DFT results

Q: What does WC give for Zr3Al4C6 (space group R-3m, rhombohedral)?
A: The N(E) within ~0.4 eV of E_F is 0.167 states/eV per atom.

Task: estimate the HISS result for Al2CoPd2MnTi2 (space group P-4m2, tetragonal) (remark: doubtful).
Answer: V/N 13.7 A^3/atom